Computed values

* NbCu3O4 [I23, cubic]: r2SCAN+U, with faces that a learned potential relaxed and DFT didn't nanoparticle formation energy ΔEf at a size of 5 nm, using slab models relaxed only with a machine-learned interatomic potential -1.477 eV/atom
* Ti2HfPdS6 [P312, trigonal]: r2SCAN shear modulus 30 GPa, Young modulus 80 GPa
* π-YBO3: an estimate of Ce³⁺'s light (r2SCAN+U ΔSCF and a learned potential's force constants, scaled to measurement) estimated Ce³⁺ 5d–4f photoluminescence (PL) energy 3.22 eV
* (CO2)(TeF6) [R-3], (21-31) surface: r2SCAN+rVV10 specific surface energy 0.10 J/m²
* Cu11Ti16P16S8 [P-3m1, trigonal], (0001) surface plane: r2SCAN specific surface energy 0.50 J/m²
* Ag3LaSb2S6 [R3, rhombohedral]: r2SCAN+rVV10 cell volume per atom 27.2 Å³ per atom
* VCu2O3 [Pccm, orthorhombic]: r2SCAN+U E_f -1.46 eV/atom
* ZnBe3Te4 [I-42m], interstitial H: r2SCAN, against HSE06's band edges donor CTL below the CB minimum 1.94 eV, acceptor level above the VBM 0.81 eV, energy separation between the deepest defect level and the nearest band edge 0.81 eV, E_f(H_i⁺, EF = E_VBM) 1.42 eV
* AlInI3 [P21/c, monoclinic], (110) surface plane: r2SCAN E_vac − E_VBM 5.75 eV
* K2HfO3 [Cmcm], interstitial He: r2SCAN (remark: in a cell of 12 atoms) binding energy for single-He insertion -0.34 eV, relaxation volume Ω_rel of an interstitial helium atom 13.6 Å^3
* Rh3CaAs2 [C2/m, monoclinic], (40-1) surface plane: r2SCAN specific surface energy 1.43 J/m²
* VZrC2 [P63/mmc, hexagonal], (10-12) surface plane: r2SCAN specific surface energy 2.03 J/m²